First-principles data

Within r2SCAN+rVV10//rev-vdW-DF2, the reaction Ru(hfac)2(CO)2* + H* → Ru(hfac)(CO)2* + Hhfac* on Ru(0001) precovered with 5.0 H per nm² (1.59 nm² cell, Hhfac: hexafluoroacetylacetone (enol), hfac: hexafluoroacetylacetonate) (remark: the same calculation in rev-vdW-DF2 missed its lab check on clean surfaces' barriers; the layer rearranges into a higher form than its reference, and a lower one may exist; the search may have missed a lower arrangement of the layer; DFT didn't follow the whole path) is found to have an activation barrier from reactants adsorbed at infinite separation of 1.33 eV.

Within optB88-vdW//rev-vdW-DF2, the reaction IrCp(CO)2* + O* → Ir(cyclo[CCHCHCHCH])(CO)2* + OH* on Ir(111) precovered with 7.4 O per nm² (1.61 nm² of surface per periodic cell) (remark: the same calculation in rev-vdW-DF2 missed its lab check on clean surfaces' barriers) is found to have an activation barrier from reactants adsorbed at infinite separation of 1.83 eV.

the reaction Si3H8* + Br* → SiH3SiH2SiH2* + HBr* on Si-terminated tetragonal MoSi2(112) precovered with 6.5 Br per nm² (1.24 nm² of surface per periodic cell) was studied in optB88-vdW//rev-vdW-DF2 (remark: the same calculation in rev-vdW-DF2 missed its lab check on clean surfaces' barriers; the surface itself rearranges; the layer has a lower arrangement that the search missed; the barrier may be too high, as the path starts above the reactants' lowest state; the layer rearranges into a higher form than its reference, and a lower one may exist), where its activation barrier from reactants adsorbed at infinite separation equals 2.56 eV.

the reaction MoCl4* + Si* → MoCl3* + SiCl* on Mo(321) precovered with 5.4 Si per nm² (1.11 nm² cell) was studied in optB88-vdW//rev-vdW-DF2 (remark: the same calculation in rev-vdW-DF2 missed its lab check on clean surfaces' barriers; it may split as it lands), where its activation barrier from reactants adsorbed at infinite separation equals 0.34 eV.

the reaction Rh(EtCp)(CO)2* + O* → Rh(cyclo[C(CHCH3)CHCHCHCH])(CO)2* + OH* on Rh(111) precovered with 7.6 O per nm² (1.57 nm² cell) was studied in rev-vdW-DF2 (remark: this method missed its lab check on clean surfaces' barriers; the layer rearranges into a higher form than its reference, and a lower one may exist; the layer has a lower arrangement that the search missed; the search may have missed a lower arrangement of the layer), where its activation barrier from reactants adsorbed at infinite separation equals 0.69 eV.

Within optB88-vdW//rev-vdW-DF2, the reaction CuI* + Al* → AlI* + Cu* on Al/Cu-terminated θ-CuAl2(101) (remark: the same calculation in rev-vdW-DF2 missed its lab check) is found to have an activation barrier from reactants adsorbed at infinite separation of 0.29 eV.

Within optB88-vdW//rev-vdW-DF2, the surface reaction CH2C(O)CCHCHC(ads) + O(ads) → CHC(O)CCHCHC(ads) + OH(ads) on Pt(111) (remark: the same calculation in rev-vdW-DF2 missed its lab check) is found to have an activation barrier from reactants adsorbed at infinite separation of 1.20 eV.

the step TiCl4* + SiI3* → TiCl3* + SiClI3* on the Si/Ti-terminated (131) facet of C54-TiSi2 (axes a < b < c) was studied in optB88-vdW//rev-vdW-DF2 (remark: the same calculation in rev-vdW-DF2 missed its lab check; the saddle has no imaginary mode on a rigid slab; close to its periodic image, so may depend on the cell's size; a much lower path may exist; a reactant or product has no intact minimum; further bonds break past the saddle), where its activation barrier from reactants adsorbed at infinite separation equals 1.45 eV.

Within rev-vdW-DF2, the step H2O* + I* → HI* + OH* on Ni2Al3(10-11) with Al termination (remark: this method missed its lab check; a lower minimum lies just before the saddle) is found to have an activation barrier from reactants adsorbed at infinite separation of 0.80 eV.